Crystal; Space group; Theory; Result
RaSi(PO₄)₂; C2/m; r2SCAN+SOC; "VB spin splitting 0.00 meV; VB spin-splitting coefficient α 0.00 eV Å; conduction-band spin splitting 0.00 meV; conduction-band spin-splitting constant α 0.00 eV Å"
RbCaBr₂F; P4/mmm; r2SCAN+SOC; "VB spin splitting 0.00 meV; VB spin-splitting coefficient α 0.00 eV Å; conduction-band spin splitting 0.00 meV; conduction-band spin-splitting constant α 0.00 eV Å"
Li₃As₁₁; Cm; r2SCAN+SOC; "VB spin splitting 0.00 meV; VB spin-splitting coefficient α 0.10 eV Å; conduction-band spin splitting 0.00 meV; conduction-band spin-splitting constant α 0.10 eV Å"
Ca4Ti3O10; Pbca; r2SCAN+SOC; "VB spin splitting 0.00 meV; VB spin-splitting coefficient α 0.00 eV Å; conduction-band spin splitting 0.00 meV; conduction-band spin-splitting constant α 0.00 eV Å"
NaCuO; I4/mmm; r2SCAN+SOC; "VB spin splitting 0.00 meV; VB spin-splitting coefficient α 0.00 eV Å; conduction-band spin splitting 0.00 meV; conduction-band spin-splitting constant α 0.00 eV Å"
FrVS₂; C2/c; r2SCAN+SOC; "VB spin splitting 0.00 meV; VB spin-splitting coefficient α 0.00 eV Å; conduction-band spin splitting 0.00 meV; conduction-band spin-splitting constant α 0.00 eV Å"
CuSCN; P63mc; r2SCAN+SOC; "VB spin splitting 0.00 meV; conduction-band spin splitting 0.00 meV"
LiLaS₂; P2₁/c; r2SCAN+SOC; "VB spin splitting 0.00 meV; VB spin-splitting coefficient α 0.00 eV Å; conduction-band spin splitting 0.00 meV; conduction-band spin-splitting constant α 0.00 eV Å"
LiLuOSe; P4/nmm; r2SCAN+SOC; "VB spin splitting 0.00 meV; VB spin-splitting coefficient α 0.00 eV Å; conduction-band spin splitting 0.00 meV; conduction-band spin-splitting constant α 0.00 eV Å"
trigonal lanthanum scandium borate; -; r2SCAN+SOC; "VB spin splitting 0.00 meV; conduction-band spin splitting 3 meV"
La₂CoScO₆; Fm-3m; r2SCAN+SOC; "VB spin splitting 0.00 meV; VB spin-splitting coefficient α 0.00 eV Å; conduction-band spin splitting 0.00 meV; conduction-band spin-splitting constant α 0.00 eV Å"
AgInHfTe₃; P2₁/m; r2SCAN+SOC; "VB spin splitting 0.00 meV; VB spin-splitting coefficient α 0.00 eV Å; conduction-band spin splitting 0.00 meV; conduction-band spin-splitting constant α 0.00 eV Å"
CsRbHfF₆; P-31c; r2SCAN+SOC; "VB spin splitting 0.00 meV; VB spin-splitting coefficient α 0.00 eV Å; conduction-band spin splitting 0.00 meV; conduction-band spin-splitting constant α 0.00 eV Å"
K₃BrF₂; Immm; r2SCAN+SOC; "VB spin splitting 0.00 meV; VB spin-splitting coefficient α 0.00 eV Å; conduction-band spin splitting 0.00 meV; conduction-band spin-splitting constant α 0.00 eV Å"
anticotunnite caesium sulfide; -; r2SCAN+SOC; "VB spin splitting 0.00 meV; VB spin-splitting coefficient α 0.00 eV Å; conduction-band spin splitting 0.00 meV; conduction-band spin-splitting constant α 0.00 eV Å"
CsTlCaBr6; P312; r2SCAN+SOC; "VB spin splitting 14 meV; VB spin-splitting coefficient α 0.06 eV Å; conduction-band spin splitting 0.00 meV"